Simulation summary

r2SCAN run on rhombohedral OsTlO3 in R-3, No. 148, (11-20) face, 10.9 Å film (remark: doubtful: it includes the strain energy of another functional's geometry) finished: specific surface energy = 0.53 J/m²
r2SCAN run on Cd5Hg3Se6Te2 in P1, neutral Se vacancy (site 1 of 6), 32-atom cell, from the pure elements finished: defect formation energy = 1.82 eV
r2SCAN run on Ra2ZrSnO6 in Fm-3m, neutral Zr vacancy, 40-atom cell (remark: doubtful) finished: calculated width of the largest electronic gap close to EF = 4.239 eV
r2SCAN run on triclinic MoW3Os2Te8 in P1, No. 1 finished: electron effective mass = 0.72 m_0
HSE06 run on cubic VNi2Al in Fm-3m, No. 225, (110) face, 10.1 Å film finished: calculated band-gap energy = 0.00 eV [observed: bulk VNi2Al (Heusler, Fm-3m): band gap 0 eV (a metal, no gap)]
vdW-DF run on rhombohedral K2PbW2O8 in R-3m, No. 166 finished: direction-averaged hole mass mh (harmonic mean) = 1.429 m_0
MACE-MPA-0 (machine-learned potential) run on Sn2GeSiO8 in P2/m, neutral Ge vacancy, 48-atom cell, from the pure elements finished: defect formation energy = 10.10 eV
HSE06 run on monoclinic Ba2Pt8As in Cm, No. 8, Sr substituting for Ba (Sr_Ba), 1 in 6 finished: ΔE_sub = -0.12 eV
PBEsol run on cubic LaAgZn2 in Fm-3m, No. 225, Sn substituting for Zn (Sn_Zn), 1 in 16 finished: ΔE_sub = -0.41 eV
PBEsol+DMFT run on scrutinyite (PbO2), Fe substituting for Pb (Fe_Pb), 6.25% Fe finished: maximum long-time d-shell magnetic moment in the paramagnetic phase = 2.966 Bohr magnetons, instantaneous d-shell moment (maximum over sites) = 3.213 Bohr magnetons
PBEsol run on rhombohedral LaTlSSe in R3m, No. 160, (11-20) face, 8.6 Å film finished: specific surface energy = 0.59 J/m²
mTASK run on tetragonal MgHfZrAg in P4mm, No. 99, (110) face, 6.7 Å film finished: WF = 3.13 eV
r2SCAN+D3(BJ)+SOC run on hexagonal Ta4Al3 in P6/mmm, No. 191, vanadium substituting for Ta (8-fold site), 1 in 16 (remark: doubtful: it includes the strain energy of another functional's geometry) finished: ΔE_sub = 0.02 eV
MACE-MPA-0 (machine-learned potential) run on tetragonal WRu5Al4 in P4/mmm, No. 123 finished: volume per atom = 13.9 Å3/atom
HSE06 run on monoclinic CaTl2Br4 in C2/m, No. 12 finished: cell length a = 14.59 Å, cell length b = 4.311 Å, c = 9.261 Å, crystallographic density Dx = 4.979 g/cm^3, mean nearest-neighbor separation = 3.005 Å, conventional-cell β = 118.4 degrees
HISS run on GeSi5C6 in Cm, Al substituting for Si (site 4 of 5), 4% Al finished: N(E) within ~0.4 eV of EF = 0.052 states/eV per atom
r2SCAN run on orthorhombic Ir2Ni in Pnma, No. 62, (001) face, 15.8 Å film finished: WF = 5.09 eV
OFR2 run on skutterudite LaPt4Ge12, neutral C interstitial (C_i), 34-atom cell, from the pure elements (remark: doubtful: it includes the strain energy of another functional's geometry) finished: defect formation energy = 2.29 eV
LDA run on cubic U3Bi4 in I-43d, No. 220 finished: N(E) within ~0.4 eV of EF = 3.024 states/eV per atom, electron spin polarization in an energy window around EF = 80.67 %, largest local magnetic moment (spin contribution) = 1.957 Bohr magnetons [observed: ordered moment 1.96 μB (Th3P4 type, for U, U1-4 sites, net moment along [001])]
r2SCAN run on hexagonal TaWSe4 in P-6m2, No. 187, neutral Se on the W site (Se_W), 24-atom cell finished: N(E) within ~0.4 eV of EF = 0.470 states/eV per atom
PBEsol+DMFT run on rhombohedral MgMnIn4S8 in R3m, No. 160 (remark: not the ground state) finished: maximum long-time d-shell magnetic moment in the paramagnetic phase = 4.779 Bohr magnetons, instantaneous d-shell moment (maximum over sites) = 4.802 Bohr magnetons
r2SCAN+rVV10 run on ScIn3GaN5 in R3m, (11-20) surface, 6.9 Å film finished: specific surface energy = 1.69 J/m²
HSE06 run on Mo3Ag in Cmmm, neutral Ag vacancy, 36-atom cell, Mo-rich (remark: doubtful: it includes the strain energy of another functional's geometry) finished: defect formation energy = 2.50 eV
HSE06+D3(BJ) run on rhombohedral Sb2Se2Te in R3m, No. 160, Br substituting for Se (Br_Se) (6-fold site), 1 in 14 finished: calculated width of the largest electronic gap close to EF = 0.600 eV, calculated HOMO-LUMO energy gap ΔEHL = 0.000 eV
vdW-DF-C09 run on tetragonal YFeSi in P4/nmm, No. 129 finished: N(E) within ~0.4 eV of EF = 0.878 states/eV per atom
LDA run on tetragonal GeSiO4 in P-42_1m, No. 113, neutral vacant O site (Va_O) (next to 1 Ge and 2 Si), 24-atom cell, from the pure elements (remark: doubtful: it includes the strain energy of another functional's geometry) finished: defect formation energy = 5.69 eV
r2SCAN run on trigonal InGa3Al2N6 in P3m1, No. 156, Hg substituting for Ga (Hg_Ga) (site 1 of 3), 1 in 12 finished: ΔE_sub = 5.23 eV
BEEF-vdW run on monoclinic RuCo6Cu5 in Pm, No. 6 finished: N(E) within ~0.4 eV of EF = 0.981 states/eV per atom, electron spin polarization in an energy window around EF = -53.91 %, largest local magnetic moment (spin contribution) = 1.711 Bohr magnetons
LDA run on ScAgTe2 in P-421m, (001) surface, 13.7 Å film (remark: doubtful: it includes the strain energy of another functional's geometry) finished: specific surface energy = 0.43 J/m²
PBEsol run on orthorhombic CaMgZn2Se4 in Amm2, No. 38 (remark: doubtful) finished: direction-averaged hole mass mh (harmonic mean) = 1.616 m_0
PBEsol run on orthorhombic Co6CuAg in Pmm2, No. 25 finished: N(E) within ~0.4 eV of EF = 1.039 states/eV per atom, electron spin polarization in an energy window around EF = -69.15 %, polycrystalline shear modulus in the Voigt-Reuss-Hill approximation = 79.37 GPa, Hill-averaged Young's modulus = 210.5 GPa, ω_max(Γ) of the simulation cell = 279.6 cm-1, largest local magnetic moment (spin contribution) = 1.778 Bohr magnetons
HISS run on monoclinic Sr3Zn2Sn4 in C2/m, No. 12, (110) face, 8.7 Å film finished: WF = 3.31 eV